crystal; space group; system; theory; result
ZnPbTe2; R3m; +2% (0001) biaxial strain; SG4; electron band mass 0.22 m0
CuIrN4; Cmmm; -; PBEsol; lowest zone-center optical phonon frequency (negative if imaginary) -55.58 cm⁻¹